First-principles data

a search for surface states (r2SCAN) predicts that the gallium tin oxide Ga$_4$SnO$_8$ (C2/m) (face: (2 0 -1), atoms: as cut) has a computed gap at the face of 1.05 eV.

a search for surface states (r2SCAN) gives the copper tantalum oxide CuTaO$_3$ (C2/m) (face: (0 0 1)) a computed gap at the face of 1.77 eV.

a search for surface states (r2SCAN) predicts that Ga2GeTe (I-42d) (face: (1 1 0), atoms: as cut) has a computed gap at the face of 0.00 eV.